Computed values

Calculations on hexagonal Fe₃Ni (P6₃/mmc) with r2SCAN with spin-orbit coupling in second variation yield a r2SCAN m_orb at the site with the largest local moment of 0.047 μ_B.
With r2SCAN with spin-orbit coupling in second variation, we obtain for tetragonal FeCo₃ (P4/mmm) a r2SCAN m_orb at the site with the largest local moment of 0.045 μ_B.
Calculations on trigonal Cr₂Se₃ (P3̄1c) with r2SCAN with spin-orbit coupling in second variation yield a r2SCAN m_orb at the site with the largest local moment of -0.012 μ_B.
With r2SCAN with spin-orbit coupling in second variation, we obtain for tetragonal MnCuPo₂ (P4/nmm) a r2SCAN m_orb at the site with the largest local moment of 0.107 μ_B.
Calculations on YFeOs (Cmcm) with r2SCAN with spin-orbit coupling in second variation yield a r2SCAN m_orb at the site with the largest local moment of 0.102 μ_B.
With r2SCAN with spin-orbit coupling in second variation, we obtain for monoclinic VPo₂ (C2/m) a r2SCAN m_orb at the site with the largest local moment of 0.054 μ_B.
With r2SCAN with spin-orbit coupling in second variation, we obtain for orthorhombic Fe₂OsAl (Imma) a r2SCAN m_orb at the site with the largest local moment of 0.092 μ_B.
With r2SCAN with spin-orbit coupling in second variation, we obtain for MnFeO3 (Cc) (remark: hardly tested for such a crystal) a r2SCAN m_orb at the site with the largest local moment of 0.016 μ_B.
With r2SCAN with spin-orbit coupling in second variation, we obtain for hexagonal Fe₃Sb (P6₃/mmc) a r2SCAN m_orb at the site with the largest local moment of 0.063 μ_B.
With r2SCAN with spin-orbit coupling in second variation, we obtain for hexagonal FeIr (P6̄m2) a r2SCAN m_orb at the site with the largest local moment of 0.113 μ_B.
Calculations on Fe8Pd9Pt9 (P4/m) with r2SCAN with spin-orbit coupling in second variation yield a r2SCAN m_orb at the site with the largest local moment of 0.059 μ_B.
With r2SCAN with spin-orbit coupling in second variation, we obtain for PuNi3-type ThFe₃ (R3̄m) a r2SCAN m_orb at the site with the largest local moment of 0.005 μ_B.
With r2SCAN with spin-orbit coupling in second variation, we obtain for tetragonal ZrFe₄P₂ (P4₂/mnm) a r2SCAN m_orb at the site with the largest local moment of 0.056 μ_B.
Calculations on MnCr2VTe6 (R-3) with r2SCAN with spin-orbit coupling in second variation yield a r2SCAN m_orb at the site with the largest local moment of 0.035 μ_B.
With r2SCAN with spin-orbit coupling in second variation, we obtain for Fe5AlB2 (I4/mcm) a r2SCAN m_orb at the site with the largest local moment of 0.041 μ_B.
Calculations on NiPo (P4/nmm) with r2SCAN with spin-orbit coupling in second variation yield a r2SCAN m_orb at the site with the largest local moment of 0.041 μ_B.
With r2SCAN with spin-orbit coupling in second variation, we obtain for orthorhombic NbFe₂B₄ (Immm) a r2SCAN m_orb at the site with the largest local moment of 0.047 μ_B.
With r2SCAN with spin-orbit coupling in second variation, we obtain for tetragonal Fe₃Ge (I4/mmm) a r2SCAN m_orb at the site with the largest local moment of 0.047 μ_B.
With r2SCAN with spin-orbit coupling in second variation, we obtain for tetragonal Fe₇OsPt₈ (I4/mmm) a r2SCAN m_orb at the site with the largest local moment of 0.062 μ_B.
With r2SCAN with spin-orbit coupling in second variation, we obtain for tetragonal Fe₂Pt (I4/mmm) a r2SCAN m_orb at the site with the largest local moment of 0.038 μ_B.
Calculations on trigonal Cr₂Te₃ (P3̄1c) with r2SCAN with spin-orbit coupling in second variation yield a r2SCAN m_orb at the site with the largest local moment of -0.003 μ_B.
Calculations on Mn5Ir3 (P-4m2) with r2SCAN with spin-orbit coupling in second variation yield a r2SCAN m_orb at the site with the largest local moment of 0.021 μ_B.
Calculations on BaCr2ReO6 (P6322) with r2SCAN with spin-orbit coupling in second variation yield a r2SCAN m_orb at the site with the largest local moment of -0.026 μ_B.
Calculations on tetragonal Mn₂IrGa (I4̄m2) with r2SCAN with spin-orbit coupling in second variation yield a r2SCAN m_orb at the site with the largest local moment of 0.038 μ_B.
Calculations on orthorhombic La₅Mn₃N₈ (Pmmm) with r2SCAN with spin-orbit coupling in second variation yield a r2SCAN m_orb at the site with the largest local moment of -0.010 μ_B.
With r2SCAN with spin-orbit coupling in second variation, we obtain for orthorhombic Fe₃Pd₅ (Cmmm) a r2SCAN m_orb at the site with the largest local moment of 0.055 μ_B.
With r2SCAN with spin-orbit coupling in second variation, we obtain for orthorhombic MoMn₄OsZn₂C (Pmmm) a r2SCAN m_orb at the site with the largest local moment of 0.035 μ_B.
With r2SCAN with spin-orbit coupling in second variation, we obtain for rhombohedral ThHf₂Fe₉ (R3̄m) a r2SCAN m_orb at the site with the largest local moment of -0.036 μ_B.
Calculations on orthorhombic ThFe₂Al₃ (Cmmm) with r2SCAN with spin-orbit coupling in second variation yield a r2SCAN m_orb at the site with the largest local moment of 0.075 μ_B.
Calculations on orthorhombic Mn₂BiSb (Pnma) with r2SCAN with spin-orbit coupling in second variation yield a r2SCAN m_orb at the site with the largest local moment of 0.041 μ_B.
With r2SCAN with spin-orbit coupling in second variation, we obtain for cubic CrPoI (F4̄3m) a r2SCAN m_orb at the site with the largest local moment of 0.064 μ_B.
With r2SCAN with spin-orbit coupling in second variation, we obtain for tetragonal FeCoGe₄ (P4/nbm) a r2SCAN m_orb at the site with the largest local moment of 0.064 μ_B.